First-principles data

r2SCAN on r2SCAN+rVV10 geometries run on (101) surface of α-cristobalite SiO₂ with a single-silanol density of 4.9 nm⁻², Ti atom (in C9H21O3Ti; bonded to 3 O, and to O of the surface) of the adsorbed product of the step O-SiMe3* + Ti(OiPr)4 → O-Ti(OiPr)3* + SiMe3(OiPr) (earlier: SiMe3(NMe2) binds at O-H and loses NMe2 as HNMe2), adsorption density 0.61 nm⁻² (remark: the product may have lower forms) finished: Bader charge of Ti (ground state) = 2.24 e, Bader charge of Ti (with the core hole, counting its charge) = 2.03 e, adsorbate's gain of Bader electrons with the core hole (which overstates the charge transfer) = 0.30
DD-PBE0 on HSE06 geometries run on α-Al₂O₃ (R-3c, #167), O self-interstitial adjacent to a substitutional Hf impurity at the Al site, charge state +2, total spin 1/2, approximate point group C1 finished: net spin on all the Al atoms = -0.01 electrons, net spin on all the Hf atoms = 0.00 electrons, net spin on all the O atoms = 1.01 electrons